First-principles data

- SiO2 on the polar faces of GaN, Ga atom (bonded to 3 N at 1.87 to 1.89 Å; 3.2 Å from the defect's centre; 1.1 Å into the GaN from the interface at the Ga face (0001) of GaN) at an O vacancy with added H (charge +1; 0.9 Å into the amorphous SiO2 from the interface at the Ga face (0001) of GaN) in a stack: r2SCAN ΔSCF on HSE06 geometries (remark: atoms' shifts narrowly missed their lab check; one small model of the interface) ΔE_B(Ga 2p) with respect to the mean E_B inside the GaN without the defect 1.39 eV
- [Zr(C₅H₇O₂)₂(H₂O)₄]²⁺(aq), square antiprismatic, singlet, ligand bound by 4 carbonyl O; ligand, in any protonation state: acetylacetonate: ωB97M-V/SMD//B3LYP-D4 with 12 explicit outer waters Σq_IAO(outer H2O) 0.58 e
- elementary step H₂O* + O* → 2OH* on HfN(100) with mixed Hf/N termination: rev-vdW-DF2 O–H distance in the transition state, breaking bond 0.98 Å, forming H-O bond distance at the TS 3.53 Å, imaginary frequency of the transition state (magnitude, rigid slab) 85 1/cm, net atomic Bader charges summed over the adsorbate in the transition state -1.20 e, ZPE correction to the forward barrier 0.00 eV
- bare RuAl(110), C atom (bonded to 3 C, and to Ru of the surface) of intact adsorbed Pt(MeCp)Me3, coverage 1.00 per nm²: r2SCAN on r2SCAN+rVV10 geometries (remark: partly dissociated, with a bond stretched by over 18%; at best metastable, as a reacted form is lower) C Bader charge (ground state) -0.12 e
- BN (#216), Si_B, charge 0, spin 1/2, about C3v symmetry, nucleus: B with 4 N at 1.55 to 1.57 Å, 2.58 Å from the atom with the most spin, mean of 3 alike: PBEsol on HSE06 geometries (remark: this charge is never the stable one; the cell is far too small for this state) a_iso(¹¹B) -0.19 MHz, dipolar hyperfine coupling T of ¹¹B (A∥ = a_iso + 2T) 0.63 MHz, boron-11 quadrupole coupling constant (QCC) 0.49 MHz, atomic spin population (Voronoi partitioning) 0.013 electrons
- gaseous Si(allyl)H3, name: (allyl)silane: G0W0@ωB97X-D3(BJ)//ωB97X-D3(BJ) vertical ionization energy from occupied level 7 (counted from the HOMO, degenerate levels as one) 15.0 eV, vertical ionization energy from occupied level 8 (counted from the HOMO, degenerate levels as one) 16.2 eV, vertical ionization energy from occupied level 9 (counted from the HOMO, degenerate levels as one) 17.8 eV, vertical ionization energy from occupied level 10 (counted from the HOMO, degenerate levels as one) 18.9 eV
- W(NtBu)2(NMe2)2 adsorbed on fluorinated wurtzite ZnO(10-10), with 11.9 F per nm², intact molecule, surface coverage 0.50 nm^-2: RPBE-D3//r2SCAN+rVV10 (remark: not checked against measurements; the surface is metastable, as it has a lower form; a bond of the surface opens) ΔE_ads (negative means binding) -1.97 eV
- reaction Ni(CH₂CHCH₂)₂* → Ni(CH₂CHCH₂)* + CH₂CHCH₂* on the Ni/Si termination of NiSi(111) precovered by CH₃ at 5.2 per nm², surface cell area 1.16 nm²: r2SCAN+rVV10//rev-vdW-DF2 (remark: the same calculation in rev-vdW-DF2 missed its lab check on clean surfaces' barriers; the saddle has no imaginary mode on a rigid slab; the surface itself rearranges; the layer rearranges into a higher form than its reference, and a lower one may exist; getting through the layer probably has a higher barrier; the saddle is mainly another motion than the bond's breaking; it binds differently on the clean surface) E_TS(covered) − E_TS(clean), both relative to the gas phase 2.59 eV